Simulation summary

* ZrWC₂ (#25), -2% [001] uniaxial strain: r²SCAN maximum distance from Zr to its first-shell neighbors 2.421 Å, strain averaged over the two transverse directions 0.445 %
* Hf₂ZrCN₂ (#44), +1% biaxial strain parallel to (001): LDA maximum distance from Zr to its first-shell neighbors 2.313 Å, relative change in the (001) interplanar spacing -0.602 %
* Hf2ZrAl (Pmm2), +1.6% biaxial strain in the (010) plane: GGA-PBEsol maximum distance from Zr to its first-shell neighbors 3.155 Å, relative change in the (010) interplanar spacing -1.447 %
* ZrTiV₂N₄ (#10), -1.2% biaxial strain parallel to (001): r²SCAN (remark: doubtful) maximum distance from Zr to its first-shell neighbors 2.191 Å, relative change in the (001) interplanar spacing 0.969 %
* BaPbZr2O6 (Pmm2), +0.8% uniaxial strain along [001]: GGA-PBEsol maximum distance from Zr to its first-shell neighbors 2.229 Å, strain averaged over the two transverse directions -0.214 %
* ZrTiGe₂ (#38), -1% biaxial strain parallel to (001): LDA maximum distance from Zr to its first-shell neighbors 3.237 Å, relative change in the (001) interplanar spacing 1.118 %
* SrPbZrTiO₆ (#25), +3% [001] uniaxial strain: GGA-PBE maximum distance from Zr to its first-shell neighbors 2.422 Å, strain averaged over the two transverse directions -0.685 %
* ZrTi₃O₈ (#21), -3% [001] uniaxial strain: GGA-PBEsol maximum distance from Zr to its first-shell neighbors 2.118 Å, strain averaged over the two transverse directions 1.321 %
* ZrNiSi₂ (#31), +0.5% biaxial strain parallel to (001): GGA-PBEsol maximum distance from Zr to its first-shell neighbors 3.391 Å, relative change in the (001) interplanar spacing -0.395 %
* HfZrTiN₃ (#44), +1.6% [100] uniaxial strain: r²SCAN maximum distance from Zr to its first-shell neighbors 2.304 Å, strain averaged over the two transverse directions -0.389 %
* HfZr₃O₈ (#25): GGA-PBEsol maximum distance from Zr to its first-shell neighbors 2.078 Å
* HfZrO4 (Pc), -0.8% biaxial strain in the (001) plane: r²SCAN maximum distance from Zr to its first-shell neighbors 2.248 Å, relative change in the (001) interplanar spacing 0.542 %
* ZrNb₂N₃ (#71), +1% biaxial strain parallel to (001): r²SCAN maximum distance from Zr to its first-shell neighbors 2.242 Å, relative change in the (001) interplanar spacing -0.948 %
* m-ZrO₂, -1.5% [010] uniaxial strain: GGA-PBEsol maximum distance from Zr to its first-shell neighbors 2.251 Å, strain averaged over the two transverse directions 0.720 %
* ZrCl₄ (#13), -1.5% [010] uniaxial strain: PBE+D3(BJ) maximum distance from Zr to its first-shell neighbors 2.673 Å, strain averaged over the two transverse directions 0.343 %
* ZrTi2N3 (Immm), +0.5% biaxial strain in the (001) plane: r²SCAN maximum distance from Zr to its first-shell neighbors 2.238 Å, relative change in the (001) interplanar spacing -0.320 %
* HfZr₃C₂N₂ (#8), -1.5% biaxial strain parallel to (100): GGA-PBE maximum distance from Zr to its first-shell neighbors 2.339 Å, relative change in the (100) interplanar spacing 0.902 %
* Zr3Ge3N8 (C2), -0.5% biaxial strain in the (100) plane: r²SCAN maximum distance from Zr to its first-shell neighbors 2.188 Å, relative change in the (100) interplanar spacing 0.688 %
* HfZr3N4 (C2/m), +0.8% uniaxial strain along [010]: r²SCAN maximum distance from Zr to its first-shell neighbors 2.327 Å, strain averaged over the two transverse directions -0.219 %
* ZrTiH₂ (#6), -1.5% biaxial strain parallel to (001): GGA-PBE maximum distance from Zr to its first-shell neighbors 2.046 Å, relative change in the (001) interplanar spacing 1.327 %
* ZrS₂ (#14), +2.4% biaxial strain parallel to (001): GGA-PBEsol maximum distance from Zr to its first-shell neighbors 2.715 Å, relative change in the (001) interplanar spacing -2.314 %
* HfZrTi₄N₆ (#12), +0.8% [001] uniaxial strain: r²SCAN maximum distance from Zr to its first-shell neighbors 2.248 Å, strain averaged over the two transverse directions -0.184 %
* Zr₃NbTi₄Si₈ (#25): GGA-PBE maximum distance from Zr to its first-shell neighbors 3.102 Å
* KLaZrTiO6 (P2/m), at 3 GPa: GGA-PBE maximum distance from Zr to its first-shell neighbors 2.109 Å, ΔV/V -1.798 %